Simulation summary

In7PAs6 (space group R3), +3% (11-20) biaxial strain / r2SCAN+D3(BJ)-ATM / mean atomic volume: 28.8 Å³/atom
Pb2Zn3P2O2 (space group I4/mmm), -3.6% uniaxial strain along [100], other dimensions held / PBE+D3(BJ) / ΔE vs. the undeformed cell: 12.35 meV/atom / stress along the uniaxial loading direction (positive for tension): -6.921 GPa
HfTiN (space group Cmmm), +2.4% uniaxial strain along [010], other dimensions held / MACE-MPA-0 (machine-learned potential) / ΔE vs. the undeformed cell: 8.021 meV/atom / stress along the uniaxial loading direction (positive for tension): 7.460 GPa
ZrTi3MoN5 (space group R3m), -0.8% (0001) biaxial strain / PET-OMat-S (machine-learned potential) / mean atomic volume: 10.1 Å³/atom
MgZnAl4O8 (space group Cm), +0.75% (001) biaxial strain / PBE / ΔE vs. the undeformed cell: 0.834 meV/atom / average in-plane stress (tensile positive): 1.928 GPa
Cd2CuO3 (space group Immm), -0.5% (100) biaxial strain / PET-OMAD-S (machine-learned potential) / mean atomic volume: 11.9 Å³/atom
NbWS4 (space group P-6m2), +1% (0001) biaxial strain / PBE+D3(BJ) / out-of-plane strain normal to (0001): -0.206 %
Li2CdSiTe4 (space group I-4), sheared by +2.25% between the [100] and [001] axes / PBE / computed Eg^dir: 1.726 eV